HSE gives Be substituting for Co in C15 TiCo2 in Fd-3m (25% Be) a density of states within about 0.4 eV of the Fermi level of 0.459 states/eV per atom. WC predicts that lead substituting for indium in As3 Ga3 In1 P1 in R3m (1/4 substitution) (remark: doubtful: it includes the strain energy of another functional's geometry) has a substitution energy of 1.28 eV. GGA-PBEsol gives TaW6 in R-3 a volume of 15.9 Å³/atom. LDA predicts that MgRh4In3 in I4/mmm has a density of states within about 0.4 eV of the Fermi level of 0.282 states/eV per atom. GGA-PBEsol predicts that a neutral missing lanthanum atom in Al1 La1 Pd4 in Cmmm (cell size N_atoms = 36) has a density of states within about 0.4 eV of the Fermi level of 0.378 states/eV per atom. LDA predicts that tantalum substituting for niobium (site 2 of 2) in Mo2 Nb2 S3 Se5 in P3m1 (1/6 substitution) has a density of states within about 0.4 eV of the Fermi level of 0.456 states/eV per atom. LDA predicts that the (001) surface of HfRhSi in Pnma (11.1 Å film) has a density of states within about 0.2 eV of the Fermi level of 0.783 states/eV per atom. BLYP predicts that Al5 Rh1 Zr1 in P4/mmm has a density of states within about 0.4 eV of the Fermi level of 0.318 states/eV per atom. SevenNet-l3i5+D3(BJ) (machine-learned potential) predicts that aluminum monoxycarbide in I-42d has a formation energy of -1.30 eV/atom. GGA-PBEsol gives a (100)-oriented slab of Ag3 Au1 Ba3 (≈11-Å-thick layer with the outermost Ag substituted by Cd, indices in the ordered crystal's lattice basis) a density of states within about 0.2 eV of the Fermi level of 0.679 states/eV per atom. HSE gives Co1 Mo2 Ta6 W3 in Immm a formation energy of -0.08 eV/atom. HSE predicts that H2CuSeO5 in P-1 has a theoretical gap between filled and empty levels of 3.918 eV and a largest spin moment on one atom of 0.801 μB. r²SCAN gives sulfur substituting for selenium (site 1 of 8) in a sheet of Hf3 Se8 Te2 Ti2 (1/16 substitution) a substitution energy of -0.32 eV. rVV10 predicts that a two-dimensional structure of nickel(II) telluride in R3m (1-layer) has a cleavage energy of 0.63 J/m2. r²SCAN gives In substituting for Ti in HfTiSe3Te in P21/m (1 in 4) (remark: doubtful: it includes the strain energy of another functional's geometry) a substitution energy of 2.63 eV. BLYP predicts that Sb substituting for S (next to 3 Ba and 3 Ca) in Ba2CaS3 in P-3m1 (1 in 12) has a net spin moment of the cell of 0.995 μB and a largest spin moment on one atom of 0.266 μB. HSE03 predicts that a (10-10)-oriented surface of Bi2 La3 Se1 in P-3m1 (thickness t = 11.7 Å) (remark: doubtful: it includes the strain energy of another functional's geometry) has a surface energy of 1.24 J/m2. HSE predicts that Al1 In1 O2 in R-3m has a theoretical gap between filled and empty levels of 0.037 eV. r²SCAN+D3(BJ) gives a neutral missing selenium atom (site 3 of 4) in Hf3 S2 Se8 Sn2 in P-3m1 (45-atom supercell, referenced to the pure elements) a formation energy of 4.04 eV. HSEsol predicts that a two-dimensional structure of Hf2 S4 Se2 V1 in C2/m (2-layer) (remark: doubtful) has a theoretical band gap of 0.46 eV. r²SCAN-L gives N2 Zr5 in P-1 a density of states within about 0.4 eV of the Fermi level of 0.694 states/eV per atom. HSE gives a neutral Zr vacancy in Zr2Co2Al in Immm (30-atom cell, from the pure elements) (remark: doubtful: it includes the strain energy of another functional's geometry) a formation energy of 3.48 eV. GGA-PBEsol gives selenium substituting for tellurium in Sb1 Sc5 Te4 in I4/m (1/12 substitution) a density of states within about 0.4 eV of the Fermi level of 0.639 states/eV per atom. r²SCAN+rVV10 gives MgGa2Te4 in I-42m an electron effective mass of 0.14 m_e.